Computed values

Calculations on HfZrTi<sub>2</sub>Ge<sub>4</sub>Si<sub>4</sub> (C2) with r2SCAN yield a volume of 16.0 Å³ per atom.

With MACE-MPA-0 (machine-learned potential), we obtain for CuPt-ordered InGaSb2 (R3m) a volume of 33.0 Å³ per atom.